Simulation summary

Ag replacing Si (Ag_Si) in 4H-SiC [No. 186] (4H polytype, charge 0, spin 3/2, on the hexagonal site of Si, about C3v symmetry, nucleus: Si with 4 C at 1.85 to 1.88 Å, 3.12 Å from the atom with the most spin, mean of 3 alike) was studied in DD-PBE0 on HSE06 geometries (remark: the isotropic part lacks core polarization), where its isotropic ²⁹Si hyperfine coupling a equals 4.16 MHz and its axial ²⁹Si hyperfine coupling b (A∥ = a + 2b) equals -0.21 MHz.